With rev-vdW-DF2, we obtain for trigonal B2SeS [P3m1, #156] a mean atomic volume of 15.0 Å³/atom.
Calculations on Si: the Si(001) surface with 1 N and 1 H added, and 3 Si removed, structure d03ab0 with PBEsol yield an energy relative to the starting structure of -1.63 eV.